- amorphous Al$_2$O$_3$/amorphous In$_3$GaZn$_2$O$_8$ heterostructure, O vacancy (charge 0; 6.8 Å into the amorphous In3GaZn2O8 from the interface; nearest its centre are O at 1.5 Å, Zn at 1.6 Å and Zn at 2.0 Å) in a stack: PBEsol on HSE06 geometries (remark: atoms' shifts narrowly missed their lab check; one small model of the interface; includes a wider rearrangement of the stack; atoms move off their sites) defect-induced initial-state In 3d core-level shift for one atom 3.3 Å from the defect center 0.03 eV, defect-induced initial-state O 1s core-level shift for one atom 3.4 Å from the defect center 0.02 eV, defect-induced initial-state Zn 2p core-level shift for one atom 3.6 Å from the defect center -0.08 eV, defect-induced initial-state Ga 2p core-level shift for one atom 3.8 Å from the defect center -0.15 eV, defect-induced initial-state O 1s core-level shift for one atom 3.8 Å from the defect center -0.10 eV
- amorphous HfO2 on amorphous In2O3, O vacancy with added 2 F (charge 0; 5.5 Å into the amorphous In2O3 from the interface; nearest its centre are In at 1.3 Å, F at 1.4 Å and O at 2.1 Å) in a stack: PBEsol on HSE06 geometries (remark: atoms' shifts narrowly missed their lab check; one small model of the interface; includes a wider rearrangement of the stack) defect-induced initial-state In 3d core-level shift for one atom 4.1 Å from the defect center 0.10 eV, defect-induced initial-state O 1s core-level shift for one atom 4.2 Å from the defect center 0.08 eV, defect-induced initial-state O 1s core-level shift for one atom 4.3 Å from the defect center -0.22 eV, defect-induced initial-state O 1s core-level shift for one atom 4.4 Å from the defect center 0.01 eV, defect-induced initial-state In 3d core-level shift for one atom 4.6 Å from the defect center 0.06 eV, defect-induced initial-state O 1s core-level shift for one atom 5.1 Å from the defect center -0.03 eV